Formula & Symmetry & Theory & Remark & Formation enthalpy [eV atom⁻¹] \\
\hline
MgCd$_{4}$Te$_{3}$S$_{2}$ & Cm & r²SCAN+D3(BJ) & doubtful: it includes the strain energy of another functional's geometry & -0.75 \\